Compound  System  Method  Remark  Result
isolated Sc⁰–I⁰ atom pair  lowest electronic state found, relative to the separate atoms  scalar-relativistic ωB97M-V  not checked against measurements  interaction energy at a separation of 0.6 Å 1060.3 eV; interaction energy at a separation of 0.7 Å 630.1 eV; interaction energy at a separation of 0.8 Å 401.5 eV; interaction energy at a separation of 0.9 Å 269.0 eV; interaction energy at a separation of 1 Å 184.4 eV; interaction energy at a separation of 1.1 Å 126.4 eV
isolated Rb⁰–Zr⁰ atom pair  lowest electronic state found, relative to the separate atoms  scalar-relativistic Hartree-Fock  not checked against measurements  interaction energy at a separation of 0.3 Å 9315.1 eV; interaction energy at a separation of 0.35 Å 6211.8 eV; interaction energy at a separation of 0.4 Å 4347.1 eV; interaction energy at a separation of 0.45 Å 3184.0 eV; interaction energy at a separation of 0.5 Å 2293.1 eV; interaction energy at a separation of 0.6 Å 1241.2 eV
isolated Be⁰–Sb⁰ atom pair  lowest electronic state found, relative to the separate atoms  scalar-relativistic CCSD(T)  not checked against measurements  interaction energy at a separation of 1.5 Å 6.478 eV; interaction energy at a separation of 1.6 Å 3.924 eV; interaction energy at a separation of 1.8 Å 0.964 eV; interaction energy at a separation of 2 Å -0.155 eV; interaction energy at a separation of 2.2 Å -0.528 eV
isolated Ba⁰–Ta⁰ atom pair  lowest electronic state found, relative to the separate atoms  scalar-relativistic Hartree-Fock  not checked against measurements  interaction energy at a separation of 0.9 Å 504.6 eV; interaction energy at a separation of 1 Å 325.7 eV; interaction energy at a separation of 1.1 Å 213.9 eV
isolated N⁰–As⁰ atom pair  lowest electronic state found, relative to the separate atoms  scalar-relativistic CCSD(T)  not checked against measurements  interaction energy at a separation of 1 Å 32.32 eV; interaction energy at a separation of 1.1 Å 15.78 eV; interaction energy at a separation of 1.2 Å 5.855 eV; interaction energy at a separation of 1.3 Å 0.163 eV; interaction energy at a separation of 1.4 Å -2.882 eV; interaction energy at a separation of 1.5 Å -4.301 eV
isolated K⁰–Sc⁰ atom pair  lowest electronic state found, relative to the separate atoms  scalar-relativistic r2SCAN  not checked against measurements  interaction energy at a separation of 1.8 Å 5.112 eV; interaction energy at a separation of 2 Å 2.498 eV; interaction energy at a separation of 2.2 Å 1.201 eV; interaction energy at a separation of 2.4 Å 0.495 eV; interaction energy at a separation of 2.6 Å 0.069 eV; interaction energy at a separation of 2.8 Å -0.187 eV
isolated Mg⁰–Tc⁰ atom pair  lowest electronic state found, relative to the separate atoms  scalar-relativistic LDA  not checked against measurements  interaction energy at a separation of 0.5 Å 1009.7 eV; interaction energy at a separation of 0.6 Å 559.9 eV; interaction energy at a separation of 0.7 Å 336.8 eV; interaction energy at a separation of 0.8 Å 214.4 eV; interaction energy at a separation of 0.9 Å 140.0 eV; interaction energy at a separation of 1 Å 91.38 eV
isolated Ni⁰–Sr⁰ atom pair  lowest electronic state found, relative to the separate atoms  scalar-relativistic CCSD(T)  not checked against measurements  interaction energy at a separation of 1.4 Å 13.95 eV; interaction energy at a separation of 1.5 Å 7.892 eV; interaction energy at a separation of 1.6 Å 4.189 eV; interaction energy at a separation of 1.8 Å 0.645 eV; interaction energy at a separation of 2 Å -0.534 eV
an isolated pair of neutral Rb and Ru atoms  lowest electronic state found, relative to the separate atoms  scalar-relativistic PBE0  not checked against measurements  interaction energy at a separation of 1.3 Å 48.63 eV; interaction energy at a separation of 1.4 Å 31.24 eV; interaction energy at a separation of 1.5 Å 19.60 eV; interaction energy at a separation of 1.6 Å 12.03 eV; interaction energy at a separation of 1.8 Å 4.171 eV; interaction energy at a separation of 2 Å 1.317 eV
an isolated pair of neutral Rb and Au atoms  lowest electronic state found, relative to the separate atoms  scalar-relativistic Hartree-Fock  not checked against measurements  interaction energy at a separation of 2.4 Å 0.418 eV
an isolated pair of neutral Mg and Cl atoms  lowest electronic state found, relative to the separate atoms  scalar-relativistic CCSD(T)  not checked against measurements  interaction energy at a separation of 0.125 Å 10371.5 eV; interaction energy at a separation of 0.15 Å 7617.1 eV; interaction energy at a separation of 0.2 Å 4443.4 eV; interaction energy at a separation of 0.25 Å 2791.4 eV; interaction energy at a separation of 0.3 Å 1872.9 eV; interaction energy at a separation of 0.35 Å 1332.0 eV
an isolated pair of neutral He and N atoms  lowest electronic state found, relative to the separate atoms  scalar-relativistic r2SCAN  not checked against measurements  interaction energy at a separation of 0.05 Å 3041.4 eV; interaction energy at a separation of 0.07 Å 1969.4 eV; interaction energy at a separation of 0.1 Å 1208.3 eV; interaction energy at a separation of 0.125 Å 873.9 eV; interaction energy at a separation of 0.15 Å 660.5 eV; interaction energy at a separation of 0.2 Å 406.6 eV
isolated Sn⁰–Hf⁰ atom pair  lowest electronic state found, relative to the separate atoms  scalar-relativistic Hartree-Fock  not checked against measurements; lacks spin-orbit coupling, which matters here  interaction energy at a separation of 1.1 Å 181.5 eV; interaction energy at a separation of 1.2 Å 121.2 eV; interaction energy at a separation of 1.3 Å 81.86 eV; interaction energy at a separation of 1.4 Å 55.45 eV; interaction energy at a separation of 1.5 Å 37.78 eV; interaction energy at a separation of 1.6 Å 25.92 eV
isolated Cr⁰–Te⁰ atom pair  lowest electronic state found, relative to the separate atoms  scalar-relativistic r2SCAN  not checked against measurements  interaction energy at a separation of 0.3 Å 7963.7 eV; interaction energy at a separation of 0.35 Å 5378.4 eV; interaction energy at a separation of 0.4 Å 3778.9 eV; interaction energy at a separation of 0.45 Å 2738.5 eV; interaction energy at a separation of 0.5 Å 2008.1 eV; interaction energy at a separation of 0.6 Å 1087.1 eV
isolated Kr⁰–Ir⁰ atom pair  lowest electronic state found, relative to the separate atoms  scalar-relativistic PBE0  not checked against measurements  interaction energy at a separation of 0.35 Å 9432.5 eV; interaction energy at a separation of 0.4 Å 6487.7 eV; interaction energy at a separation of 0.45 Å 4574.6 eV; interaction energy at a separation of 0.5 Å 3254.2 eV; interaction energy at a separation of 0.6 Å 1714.4 eV; interaction energy at a separation of 0.7 Å 978.9 eV
isolated He⁰–Ar⁰ atom pair  lowest electronic state found, relative to the separate atoms  scalar-relativistic PBE0  the same calculation in r2SCAN missed its lab check on noble gases' repulsion below 80 eV  interaction energy at a separation of 0.25 Å 622.6 eV; interaction energy at a separation of 0.3 Å 439.8 eV; interaction energy at a separation of 0.35 Å 317.2 eV; interaction energy at a separation of 0.4 Å 231.9 eV; interaction energy at a separation of 0.45 Å 171.8 eV; interaction energy at a separation of 0.5 Å 129.2 eV
isolated F⁰–Mg⁰ atom pair  lowest electronic state found, relative to the separate atoms  scalar-relativistic MP2  not checked against measurements; the basis may hold a barely bound electron too tightly  interaction energy at a separation of 0.125 Å 5766.5 eV
isolated As⁰–Sn⁰ atom pair  lowest electronic state found, relative to the separate atoms  scalar-relativistic CCSD(T)  not checked against measurements  interaction energy at a separation of 1.4 Å 30.39 eV; interaction energy at a separation of 1.5 Å 19.13 eV; interaction energy at a separation of 1.6 Å 11.52 eV; interaction energy at a separation of 1.8 Å 2.906 eV; interaction energy at a separation of 2 Å -0.794 eV; interaction energy at a separation of 2.2 Å -2.094 eV
isolated Cr⁰–Pt⁰ atom pair  lowest electronic state found, relative to the separate atoms  scalar-relativistic ωB97M-V  not checked against measurements; lacks spin-orbit coupling, which matters here  interaction energy at a separation of 1.6 Å 6.089 eV; interaction energy at a separation of 1.8 Å 0.671 eV; interaction energy at a separation of 2 Å -1.487 eV
isolated Br⁰–Rb⁰ atom pair  lowest electronic state found, relative to the separate atoms  scalar-relativistic MP2  not checked against measurements  interaction energy at a separation of 2 Å 2.600 eV; interaction energy at a separation of 2.2 Å -0.917 eV; interaction energy at a separation of 2.4 Å -2.745 eV
an isolated pair of neutral I and Tl atoms  lowest electronic state found, relative to the separate atoms  scalar-relativistic MP2  not checked against measurements  interaction energy at a separation of 0.45 Å 6414.5 eV; interaction energy at a separation of 0.5 Å 4669.5 eV; interaction energy at a separation of 0.6 Å 2634.9 eV; interaction energy at a separation of 0.7 Å 1536.1 eV; interaction energy at a separation of 0.8 Å 938.0 eV; interaction energy at a separation of 0.9 Å 592.9 eV
an isolated pair of neutral Si and Xe atoms  lowest electronic state found, relative to the separate atoms  scalar-relativistic CCSD(T)  not checked against measurements  interaction energy at a separation of 2.8 Å 0.063 eV
isolated Cu⁰–Tc⁰ atom pair  lowest electronic state found, relative to the separate atoms  scalar-relativistic CCSD(T)  not checked against measurements  interaction energy at a separation of 0.3 Å 7974.9 eV; interaction energy at a separation of 0.35 Å 5363.5 eV; interaction energy at a separation of 0.4 Å 3714.7 eV; interaction energy at a separation of 0.45 Å 2650.0 eV; interaction energy at a separation of 0.5 Å 1948.7 eV; interaction energy at a separation of 0.6 Å 1037.7 eV
isolated V⁰–Au⁰ atom pair  lowest electronic state found, relative to the separate atoms  scalar-relativistic Hartree-Fock  not checked against measurements  interaction energy at a separation of 1.3 Å 43.68 eV; interaction energy at a separation of 1.4 Å 29.49 eV; interaction energy at a separation of 1.5 Å 20.12 eV; interaction energy at a separation of 1.6 Å 13.40 eV; interaction energy at a separation of 1.8 Å 5.584 eV; interaction energy at a separation of 2 Å 1.745 eV
isolated S⁰–Pt⁰ atom pair  lowest electronic state found, relative to the separate atoms  scalar-relativistic LDA  not checked against measurements  interaction energy at a separation of 0.3 Å 7300.3 eV; interaction energy at a separation of 0.35 Å 4896.0 eV; interaction energy at a separation of 0.4 Å 3392.8 eV; interaction energy at a separation of 0.45 Å 2397.2 eV; interaction energy at a separation of 0.5 Å 1727.6 eV; interaction energy at a separation of 0.6 Å 955.9 eV
isolated Co⁰–La⁰ atom pair  lowest electronic state found, relative to the separate atoms  scalar-relativistic r2SCAN  not checked against measurements  interaction energy at a separation of 0.7 Å 676.8 eV; interaction energy at a separation of 0.8 Å 395.5 eV; interaction energy at a separation of 0.9 Å 228.9 eV
an isolated pair of neutral Zr and Pd atoms  lowest electronic state found, relative to the separate atoms  scalar-relativistic CCSD(T)  not checked against measurements  interaction energy at a separation of 0.9 Å 316.9 eV; interaction energy at a separation of 1 Å 190.1 eV; interaction energy at a separation of 1.1 Å 116.0 eV; interaction energy at a separation of 1.2 Å 71.40 eV; interaction energy at a separation of 1.3 Å 43.73 eV; interaction energy at a separation of 1.4 Å 25.94 eV
an isolated pair of neutral Kr and La atoms  lowest electronic state found, relative to the separate atoms  scalar-relativistic CCSD(T)  not checked against measurements  interaction energy at a separation of 1.6 Å 32.75 eV; interaction energy at a separation of 1.8 Å 16.81 eV; interaction energy at a separation of 2 Å 8.661 eV; interaction energy at a separation of 2.4 Å 2.274 eV; interaction energy at a separation of 2.6 Å 1.103 eV; interaction energy at a separation of 2.8 Å 0.539 eV
isolated Fe⁰–I⁰ atom pair  lowest electronic state found, relative to the separate atoms  scalar-relativistic Hartree-Fock  not checked against measurements  interaction energy at a separation of 0.3 Å 8585.1 eV; interaction energy at a separation of 0.35 Å 5806.0 eV; interaction energy at a separation of 0.4 Å 4071.3 eV; interaction energy at a separation of 0.45 Å 2934.1 eV; interaction energy at a separation of 0.5 Å 2108.3 eV; interaction energy at a separation of 0.6 Å 1134.8 eV
isolated He⁰–Te⁰ atom pair  lowest electronic state found, relative to the separate atoms  scalar-relativistic CCSD(T)  not checked against measurements  interaction energy at a separation of 1.4 Å 4.102 eV; interaction energy at a separation of 1.5 Å 2.960 eV; interaction energy at a separation of 1.6 Å 2.262 eV; interaction energy at a separation of 1.8 Å 1.568 eV; interaction energy at a separation of 2 Å 1.197 eV; interaction energy at a separation of 2.2 Å 0.650 eV
isolated Mo⁰–Ir⁰ atom pair  lowest electronic state found, relative to the separate atoms  scalar-relativistic ωB97M-V  not checked against measurements  interaction energy at a separation of 0.35 Å 10790.2 eV; interaction energy at a separation of 0.4 Å 7403.9 eV; interaction energy at a separation of 0.45 Å 5159.2 eV; interaction energy at a separation of 0.5 Å 3647.0 eV; interaction energy at a separation of 0.6 Å 1963.1 eV; interaction energy at a separation of 0.7 Å 1130.4 eV
isolated As⁰–Os⁰ atom pair  lowest electronic state found, relative to the separate atoms  scalar-relativistic Hartree-Fock  not checked against measurements  interaction energy at a separation of 0.35 Å 8612.2 eV; interaction energy at a separation of 0.4 Å 5878.4 eV; interaction energy at a separation of 0.45 Å 4146.0 eV; interaction energy at a separation of 0.5 Å 2977.0 eV; interaction energy at a separation of 0.6 Å 1555.3 eV; interaction energy at a separation of 0.7 Å 861.6 eV